First-principles data

ReNbTe4 [P3m1], at 3 GPa by rev-vdW-DF2 -> unit cell dimension a 3.534 Å, unit cell dimension c 13.31 Å, volumetric mass density 9.106 g/cm3, mean distance to the closest neighbouring atom 2.744 Å, d_min(Nb–first shell) 2.776 Å, maximum distance from Nb to its first-shell neighbors 2.780 Å
Al6P5N [P31m, trigonal], +2.4% biaxial strain in the (0001) plane by PBEsol -> static dielectric constant 11.8
Li5Ta4O8 [F-43m, cubic] by SevenNet-l3i5 (machine-learned potential) -> elastic modulus C11 -69.53 GPa, elastic modulus C12 328.6 GPa, elastic modulus C44 -3.17 GPa
ordered Sb2Te0.5Se0.5 [P-3m1, trigonal] by PBEsol (remark: doubtful) -> density of states N(E) averaged over approximately EF ± 0.4 eV 0.441 states/eV per atom
β-Si3N4, -1% uniaxial strain along [0001] by PBEsol -> unit cell dimension a 7.663 Å, unit cell dimension c 2.890 Å, volumetric mass density 3.171 g/cm3, mean distance to the closest neighbouring atom 1.738 Å, d_min(Si–first shell) 1.738 Å, maximum distance from Si to its first-shell neighbors 1.746 Å [experimental value: unstrained Si3N4 (β, P63/m): a = 7.608, c = 2.91 Å, density = 3.19 g/cm³ (x-ray diffraction)]
MoSeTe [R3m, rhombohedral], +2.25% shear strain between [1-100] and [11-20] by vdW-DF2 (remark: without LO-TO splitting) -> maximum zone-center phonon frequency (no LO-TO splitting) 279 cm⁻¹
MnTi2S2Se2 [C2/m] by revPBE (remark: doubtful: it includes the strain energy of another functional's geometry) -> E_form -1.06 eV/atom
Bi4Te2Se [R-3m, rhombohedral] by PET-OMAD-S+D3(BJ) (machine-learned potential) -> atomic volume 30.5 Å3/atom
cubic Laves phase GdNi2 by WC -> net magnetization 0.00 μB/atom [experimental value: saturation moment per atom = 2.37 μB (cubic, low temperature, magnetization)]
ordered CsSnBr1.5I1.5 [Pmmm, orthorhombic], -0.75% biaxial strain in the (001) plane by PBE -> atomic volume 45.2 Å3/atom
MoP [P-6m2, hexagonal], -1.6% uniaxial strain along [0001] by r²SCAN -> density of states N(E) averaged over approximately EF ± 0.2 eV 0.399 states/eV per atom, ⟨vF⟩ 6.071 10⁵ m/s, strain-induced change in total energy 4.979 meV/atom, stress along the uniaxial loading direction (positive for tension) -6.836 GPa
Li7AgO4 [P-43m, cubic] by PBE+D2 -> CBM effective mass 0.57 m0
ordered Hf0.5Ti0.5Se2 [P-3m1, trigonal] by optB88-vdW -> density of states N(E) averaged over approximately EF ± 0.2 eV 0.198 states/eV per atom
Ta2Co3Si [P63/mmc, hexagonal] by PBE -> calculated E_CBM − E_VBM over the mesh k-points only (may exceed the true Eg, taken as 0 if below 0.1 eV) 0.00 eV
MnNiF4 [Cmmm, orthorhombic], -1.6% uniaxial strain along [100] by PBEsol -> unit cell dimension a 6.590 Å, b-axis length 6.738 Å, unit cell dimension c 3.182 Å, volumetric mass density 4.457 g/cm3, mean distance to the closest neighbouring atom 2.015 Å, d_min(Ni–first shell) 1.999 Å
HfGeO4 [Pmmn] by AM05 -> CBM effective mass 0.27 m0